Compound  System  Theory  Remark  Result
Si(100)-(2×1), with one F on each dimer atom  etch step (*Si)2(*SiF)CF → the surface without it + CF2(g) (CF2 leaving, with its neighbour's F; C in place of the reacting Si atom), 1.18 nm² cell  rev-vdW-DF2//r2SCAN+rVV10  r2SCAN+rVV10 missed its lab check on desorption; for the first to leave a perfect terrace  reaction energy for infinitely separated products 5.97 eV
amorphous In-Ga-Zn oxide (In:Ga:Zn = 2:1:1)  Ga atom (bonded to 4 O; 2.96 Å from the defect) at interstitial H (charge -1; as a hydroxyl; nearest metals Zn at 2.5 Å, Zn at 2.6 Å, Ga at 2.7 Å, In at 2.8 Å and Ga at 3.0 Å)  r2SCAN  not checked against measurements; a learned potential made the glass; the structure isn't a minimum in HSE06; metals trap two of the electrons, and in HSE06 such forms are almost never as stable as charge +1; includes a lasting rearrangement of the glass; without the cell's charged background, about 0.2 eV higher per unit of positive charge; with the core hole its sign may differ  Ga 1s binding energy shift in the initial-state approximation, relative to the Ga mean in the pristine film 0.03 eV; Ga 1s BE shift (initial state only, same atom, defective minus pristine) 0.10 eV
Sc-N bond breaking by H₃PO₄(aq) in ScN modeled as a Sc(OH)₂(H₂O)-NHSc(OH)₂(H₂O) cluster  with 3 extra explicit water molecules and 1 M etchant, route where the new group first attaches to the metal  r2SCAN-D4/SMD//B3LYP-D4  this method missed its lab check; includes the metal's uptake of water; the metal may hold too few waters; forms with a further bridge, which can be much lower, were left out  free energy of the pre-reaction complex with respect to the isolated reactants at 25 °C -106.5 kJ mol⁻¹; ΔG of TS1 for Sc-O bond formation at 25 °C with respect to the separate reactants -98.9 kJ mol⁻¹; Gibbs free energy of the first intermediate (bond intact, new non-water ligand on the metal) relative to the separated reactants at 25 °C -136.1 kJ mol⁻¹; ΔG_TS2 relative to the free reactants (Sc-O bond forming, T = 25 °C) -107.9 kJ mol⁻¹; ΔG of the second intermediate vs. separated reactants (bond intact, new ligand other than H2O on the metal, 25 °C) -142.7 kJ mol⁻¹; ΔG of the product complex vs. separated reactants (25 °C) -198.1 kJ mol⁻¹
gaseous YCl2(OEt)  name: dichloro(ethoxo)yttrium  binary-encounter-Bethe (BEB) theory on Hartree-Fock orbitals with an ωB97M-V threshold  not checked against measurements; Hartree-Fock's electronic state may differ from DFT's  rate coefficient for ionization by electron impact (Maxwell–Boltzmann distribution, k_BT_e = 2 eV) 2.9e-16 m³/s; rate coefficient for ionization by electron impact (Maxwell–Boltzmann distribution, k_BT_e = 3 eV) 2.8e-15 m³/s; rate coefficient for ionization by electron impact (Maxwell–Boltzmann distribution, k_BT_e = 5 eV) 2.1e-14 m³/s; rate coefficient for ionization by electron impact (Maxwell–Boltzmann distribution, k_BT_e = 10 eV) 1.1e-13 m³/s
bare wurtzite ZnO(10-10)  ordered monolayer of the thiol C10H5F17S (R-SH → RS* + H*, R = 1H,1H,2H,2H-perfluorodecyl, H* on a surface anion), 2.39 molecules per nm², 2 per cell  rev-vdW-DF2  this kind of calculation missed its lab check; such changes were mostly too negative  work function shift relative to the uncoated surface, from the vacuum potential step in the absence of band bending -0.28 eV
H₂S on AlN(101̄0) with each top-layer Al capped by one F and each top-layer N by one H  molecular adsorption, coverage 1.08 nm⁻²  RPBE-D3//r2SCAN+rVV10  not checked against measurements  adsorption energy (negative if bound) -0.44 eV
first transition state in the aqueous cleavage of the Ge-N bond of Ge(OH)3-NH2 (a cluster model of the oxidised surface of a nitride of Ge) by HF  3 further explicit waters, etchant at 1 mol/L, associative path; at this point: Ge-F forms  B3LYP-D4/C-PCM  -  Ge–N_LG distance (LG: leaving group) 1.955 Å; absolute value of the imaginary frequency 97 cm⁻¹; r(Ge–F, forming) 2.879 Å; entering group–reaction centre–leaving group angle 180 degrees
baddeleyite-type hafnium oxide  Na_{Hf} defect, charge -2, spin 1/2, about C1 symmetry, nucleus: Hf with 7 O at 1.98 to 2.28 Å, 4.68 Å from the atom with the most spin  DD-PBE0 on HSE06 geometries  this charge is never the stable one  Voronoi spin population of the atom 0.000 electrons
Co(0001) (clean surface)  surface Co atom (bonded to 9 Co, and to Cl of the adsorbate; 0.1 Å above the adsorbate-free surface's top heavy atom; one of 6 alike) beside reacted Cl2 (split into 2 × Cl (on Co)), at a coverage of 1.19/nm²  RPBE ΔSCF on r2SCAN+rVV10 geometries  its calibration, in a metal, may not carry over; other products may be lower; about the mean of a spin-split line  Co 2p3/2 XPS peak position on a Fermi-referenced binding-energy scale calibrated with one measured line 778.09 eV
α-AlF3(01-12) with one added AlF3 unit  reaction Al* + 3 F* + 2 PMe3(g) → AlF3(PMe3)2(g) at the added Al atom (originally bonded to 5 F), 1.92 nm² cell  rev-vdW-DF2//r2SCAN+rVV10  not checked against measurements  energy change of the overall reaction per etched atom 0.79 eV
gas-phase dissociative electron attachment e⁻ + InMe3(SMe2) → InMe2(SMe2)⁻ (as loosely held pieces) + CH3  -  ωB97M-V//ωB97X-D3(BJ)  not checked against measurements  thermodynamic energy threshold E_thr at 0 K 1.80 eV
Si(CH₃)₂(NH₂)–NHSiH₃ + H2O (aqueous Si–N cleavage, SiCN cluster model)  in neat water with 3 additional explicit waters, direct route without adduct formation  LC-ωPBE-D3(BJ)/SMD//B3LYP-D4  this method missed its lab check  free energy of the pre-reaction complex with respect to the isolated reactants at 25 °C 15.3 kJ mol⁻¹; relative free energy of the TS (Si-O formation, Si-N cleavage and H transfer, separated reactants = 0, 25 °C) 116.6 kJ mol⁻¹; ΔG of the product complex vs. separated reactants (25 °C) -13.7 kJ mol⁻¹